Simulation summary

When a surface W atom (bonded to 10 W, and to O of the adsorbate; 0.1 Å above the adsorbate-free surface's top heavy atom; one of 4 alike) beside reacted MeSO3H (split into CH3O2S (on W) and OH (on W)) on bare W(110) (coverage 0.88 per nm²) is calculated with r2SCAN ΔSCF on r2SCAN+rVV10 geometries (remark: its lab check passed, but had no case like this; other products may be lower), the tungsten 4f7/2 electron binding energy below the Fermi level after calibration against a single experimental peak is 31.38 eV, the W 4f7/2 binding energy shift relative to the substrate peak is -0.01 eV, the initial-state term of ΔEB(W 4f7/2) relative to the substrate line is 0.15 eV and the screening component of the substrate-referenced tungsten 4f7/2 binding-energy shift is -0.16 eV.